| Compound | Space group | System | Method | Remark | Result |
|---|---|---|---|---|---|
| PbTi3B | Pm-3m | with the lattice vectors of Ti3GaB | PET-OMat-S (machine-learned potential) | without LO-TO splitting | highest-frequency Γ mode without LO–TO splitting 720 1/cm |
| Al2Ag2SeS3 | C2 | - | GGA-PBEsol | - | harmonic mean of the directional hole effective masses 0.556 m₀; shear modulus (VRH average) 19.87 GPa; VRH-averaged elastic modulus E 54.48 GPa; highest Γ-point phonon frequency of the simulation cell 430.9 1/cm; ΔH_mix relative to AgAlSe2 (I-42d) and AgAlS2 (I-42d) 3.237 meV atom⁻¹; ν_H 0.371 |